gaseous MgEt(NH2), name: amido(ethyl)magnesium; ωB97M-V//ωB97X-D3(BJ); energy change of the cation on relaxation from the neutral geometry: -0.49 eV
gaseous La(NH2)3, name: triamidolanthanum; ωB97M-V//ωB97X-D3(BJ); energy change of the cation on relaxation from the neutral geometry: -0.79 eV
gaseous GeHMe2, name: hydridodimethylgermanium; ωB97M-V//ωB97X-D3(BJ); energy change of the cation on relaxation from the neutral geometry: -0.94 eV; energy of the optimised anion relative to the vertically formed anion: -0.65 eV
gaseous Ti(NMe2)(OH)3, name: (dimethylamido)trihydroxotitanium; ωB97M-V//ωB97X-D3(BJ); energy change of the cation on relaxation from the neutral geometry: -0.86 eV
gaseous Ge(NHMe)(NEtMe), name: (ethylmethylamido)(methylamido)germanium; ωB97M-V//ωB97X-D3(BJ); energy change of the cation on relaxation from the neutral geometry: -0.43 eV
gaseous AuMe(PH3), name: methyl(phosphine)gold; ωB97M-V//ωB97X-D3(BJ); energy change of the cation on relaxation from the neutral geometry: -0.26 eV
gaseous GaMe2(Me-amd), name: (N,N'-dimethylacetamidinato)dimethylgallium; ωB97M-V//ωB97X-D3(BJ); energy change of the cation on relaxation from the neutral geometry: -0.29 eV
gaseous BMe(NH3), name: ammine(methyl)boron; ωB97M-V//ωB97X-D3(BJ); energy change of the cation on relaxation from the neutral geometry: -0.51 eV
gaseous Co(acac), name: (acetylacetonato)cobalt; ωB97M-V//ωB97X-D3(BJ); energy change of the cation on relaxation from the neutral geometry: -0.18 eV; energy of the optimised anion relative to the vertically formed anion: -0.19 eV
gaseous InFI, name: fluoroiodoindium; ωB97M-V//ωB97X-D3(BJ); energy change of the cation on relaxation from the neutral geometry: -0.90 eV; energy of the optimised anion relative to the vertically formed anion: -0.58 eV
gaseous WF4(NH2), name: amidotetrafluorotungsten; ωB97M-V//ωB97X-D3(BJ); energy change of the cation on relaxation from the neutral geometry: -0.46 eV; energy of the optimised anion relative to the vertically formed anion: -0.56 eV
gaseous HfF3, name: hafnium trifluoride; ωB97M-V//ωB97X-D3(BJ); energy change of the cation on relaxation from the neutral geometry: -0.32 eV; energy of the optimised anion relative to the vertically formed anion: 0.00 eV
gaseous SiCl3(NHtBu), name: (tert-butylamino)trichlorosilane; ωB97M-V//ωB97X-D3(BJ); energy change of the cation on relaxation from the neutral geometry: -0.55 eV
gaseous WSF4, name: tetrafluorosulfidotungsten; ωB97M-V//ωB97X-D3(BJ); energy change of the cation on relaxation from the neutral geometry: -0.67 eV; energy of the optimised anion relative to the vertically formed anion: -0.44 eV
gaseous W(NtBu)2(NMe2), name: bis(tert-butylimido)(dimethylamido)tungsten; ωB97M-V//ωB97X-D3(BJ); energy change of the cation on relaxation from the neutral geometry: -0.55 eV; energy of the optimised anion relative to the vertically formed anion: -0.16 eV
gaseous Mo(EtCp)(CO)2, name: dicarbonyl(ethylcyclopentadienyl)molybdenum; ωB97M-V//ωB97X-D3(BJ) (remark: a ground state's spin is unsure; spin-contaminated); energy of the optimised, rearranged cation relative to the vertically ionised molecule: -0.41 eV